DFT results

1. Co3Pt (I4/mmm, #139), uniaxial [001] strain of -4.5%: DFT (PBEsol) a 3.671 Å, unit cell dimension c 13.75 Å, density ρ 13.33 g/cc, nearest-neighbor distance averaged over all atoms 2.514 Å, shortest Co–neighbor distance in the first coordination shell 2.513 Å, longest Co bond length in the first coordination shell 2.596 Å
2. NbAlMo6 (P4/mmm, #123): r2SCAN meta-GGA a 4.461 Å, unit cell dimension c 6.357 Å, density ρ 9.128 g/cc, nearest-neighbor distance averaged over all atoms 2.731 Å, shortest Al–neighbor distance in the first coordination shell 2.754 Å, longest Al bond length in the first coordination shell 2.754 Å